Computed values

## C on Ga's site with added H near the interface of Al2O3 on cation-terminated In0.5Ga0.5As(001), 2.9 Å below interface 1 on the In₀.₅Ga₀.₅As side, top Al₂O₃/cation-terminated In₀.₅Ga₀.₅As(001) interface
HISS results
remark: one site in one model; a metastable level in HSE06; includes a wider rearrangement of the stack; the same calculation in HSE06 missed its lab check
Et − Ev (-1/-2), In₀.₅Ga₀.₅As: 0.82 eV